epsilon-HfH2 in I4/mmm, (213) surface by r2SCAN -> specific surface energy 1.6 J m-2
(101) CaRhGe surface in Pnma, #62 by r2SCAN -> specific surface energy 0.8 J m-2
AcNiGe2 in Pmmn, (110) surface, no spin by r2SCAN -> specific surface energy 1.1 J m-2
(0001) LaPdSb surface in P6_3mc, #186 by r2SCAN+rVV10 -> specific surface energy 1.4 J m-2
(001) CsLaRh4As4 surface in P4/mmm, #123 by r2SCAN+rVV10 -> specific surface energy 0.5 J m-2
CsIr2B2 in I4/mmm, (001) surface, another cut by r2SCAN+rVV10 -> specific surface energy 0.8 J m-2
(001) LaCoSn2 surface in Cmcm, #63, nonmagnetic calculation by r2SCAN+rVV10 -> specific surface energy 1.2 J m-2
(0001) Ag2ZrI6 surface in R-3, #148 by r2SCAN+rVV10 -> specific surface energy 0.1 J m-2